Computed values

## zinc blende GeSi [F4̄3m], substitutional nickel impurity at the germanium site (NiGe)
HSE06 hybrid DFT results
remark: further charges may be stable
(-1/0) thermodynamic transition level above the valence band edge: 0.47 eV
(-1/0) thermodynamic transition level below the conduction band edge: 0.63 eV
(-2/-1) thermodynamic transition level above the valence band edge: 0.89 eV
(-2/-1) thermodynamic transition level below the conduction band edge: 0.21 eV

## La8Co4Au [C2/m]
r2SCAN meta-GGA results
main component Vzz of the EFG tensor at Au: -47.6 ×10²¹ V/m²
quadrupole asymmetry parameter for gold: 0.34
Au quadrupolar coupling magnitude: 629 MHz
maximum gold nuclear quadrupole resonance (NQR) frequency: 320 MHz

## PtIrRhTa [Pmmm]
r2SCAN meta-GGA results
main component Vzz of the EFG tensor at Ir: -4.30 ×10²¹ V/m²
quadrupole asymmetry parameter for iridium: 0.87
Ir quadrupolar coupling magnitude: 84.7 MHz
maximum iridium nuclear quadrupole resonance (NQR) frequency: 47.4 MHz
main component Vzz of the EFG tensor at Pt: 3.25 ×10²¹ V/m²
quadrupole asymmetry parameter for platinum: 0.79

## cesium hexafluorohafnate [P3̄m1], substitutional aluminum impurity at the hafnium site (AlHf), in the growth limit that most favours this defect
r2SCAN with HSE06 band edges results
remark: further charges may be stable
defect formation energy at mid-gap: -0.90 eV